Calculated properties

When the (11-20) surface plane of ZrMoN2 (space group P-6m2, No. 187) (d_slab = 3.7 Å) is calculated with revPBE, the calculated bandgap is 0.00 eV.